[r²SCAN ΔSCF on r²SCAN+rVV10 geometries] pristine Ir(111), surface Ir atom (bonded to 9 Ir, and to Se of the adsorbate; 0.1 Å above the adsorbate-free surface's top heavy atom; one of 2 alike) beside reacted H2Se (split into Se (on Ir) and 2 × H (on Ir)), adsorption density 0.98 nm⁻² (remark: its lab check passed, but had no case like this; other products may be lower): iridium 4f7/2 electron binding energy below the Fermi level after calibration against a single experimental peak = 60.52 eV, Ir 4f7/2 binding energy shift relative to the substrate peak = -0.29 eV, initial-state contribution to the substrate-referenced iridium 4f7/2 binding-energy shift = -0.34 eV, Ir 4f7/2 final-state shift vs. the substrate line = 0.05 eV